r²SCAN run on amorphous InGaZnO4, O atom (bonded to 1 In, 1 Ga and 2 Zn; 2.96 Å from the defect) at an O vacancy holding one H (charge +1; as H on metal; the missing O was bonded to 3 In and 1 Zn; nearest metals Zn at 1.8 Å, In at 2.2 Å, In at 2.3 Å, In at 2.5 Å and Zn at 3.0 Å) (remark: such values missed their lab check; a learned potential made the glass) finished: ¹⁷O quadrupole coupling constant (C_Q) = 4.08 MHz, ηQ = 0.37